Computed values

Compound & Symmetry & Functional & Reflectivity R(λ = 589 nm) [%] & n at 589 nm & k at 589 nm & n at 193 nm & k at 193 nm \\
\hline
Na2Hg2GeSn & P-6m2 & r2SCAN & 54.05 & 3.776 & 3.171 & 0.698 & 1.654 \\